{"compound": "methylated a-SiO2 (SiOCH model) with 2.8 Si-CH3 and 1.4 OH per nm²", "system": "phenol adsorbed, 1.45 nm² cell", "method": "transition-state theory on r2SCAN+rVV10", "remark": "not checked against measurements; one patch of a glass that a learned potential made; the slab may have a lower form", "Arrhenius E_des for intact molecular desorption at 250 °C [eV]": 0.73, "lg(A/s⁻¹) for desorption of the undissociated molecule, T = 250 °C": 17.5, "log10 of the molecular desorption rate constant in s⁻¹ at 150 °C": 8.8, "log10 of the molecular desorption rate constant in s⁻¹ at 250 °C": 10.5, "log10 of the molecular desorption rate constant in s⁻¹ at 350 °C": 11.6, "log10 of the molecular desorption rate constant in s⁻¹ at 450 °C": 12.4}
{"compound": "amorphous InGaZnO4 of low density (5.24 g/cm³)", "system": "O vacancy (charge +1; the missing O was bonded to 2 In and 1 Zn; nearest metals Zn at 1.9 Å, In at 2.3 Å, In at 2.5 Å, Ga at 3.1 Å and Ga at 3.8 Å)", "method": "r²SCAN", "remark": "not checked against measurements; a learned potential made the glass; this form is never the stable one in HSE06", "square root of the second central moment of the full EPR spectrum due to In, Ga and H hyperfine interactions [mT]": 43.5, "rms width of the whole ESR spectrum from In, Ga and H hyperfine coupling with the dominant nucleus omitted [mT]": 21.7, "unpaired-spin participation ratio relative to the cell size (about 170 atoms)": 0.038}